Computed values

amorphous InGaZnO4, O atom (bonded to 1 In, 1 Ga and 2 Zn; to 1 Ga and 3 Zn without the defect; 2.50 Å from the defect) at an O vacancy holding one H (charge -1; as H on metal; the missing O was bonded to 2 In and 2 Zn; nearest metals Zn at 1.8 Å, Zn at 2.0 Å, In at 2.1 Å, In at 2.6 Å and Zn at 3.8 Å) by LAK on r2SCAN geometries (remark: such values missed their lab check; a learned potential made the glass; it may ionize in a larger cell; metals trap two of the electrons, and in HSE06 such forms are almost never as stable as charge +1) → quadrupole coupling C_Q of ¹⁷O -3.25 MHz
amorphous mixed oxide of indium, gallium and zinc in the atomic proportions 3:2:1, O atom (bonded to 1 In, 1 Ga and 1 Zn at 1.85 to 2.16 Å), defect-free, melt-quenched sample 5 by LAK on r2SCAN geometries (remark: such values missed their lab check; a learned potential made the glass) → quadrupole coupling C_Q of ¹⁷O 4.22 MHz
a-InZnO (In:Zn = 1:1), O atom (bonded to 3 In; 3.46 Å from the defect) at an O vacancy holding two H (charge +2; as one H on metal and a hydroxyl; the missing O was bonded to 3 In and 1 Zn; nearest metals Zn at 1.8 Å, In at 2.2 Å, In at 2.3 Å, In at 2.8 Å and In at 3.0 Å) by HSE06 on r2SCAN geometries (remark: such values missed their lab check; a learned potential made the glass) → quadrupole coupling C_Q of ¹⁷O 5.93 MHz
amorphous Ga-Zn oxide (Ga:Zn = 1:2), O atom (bonded to 1 Ga and 3 Zn at 1.97 to 2.08 Å), defect-free, quenched sample 3 by r2SCAN with semicore states (remark: such values missed their lab check; a learned potential made the glass) → quadrupole coupling C_Q of ¹⁷O 2.47 MHz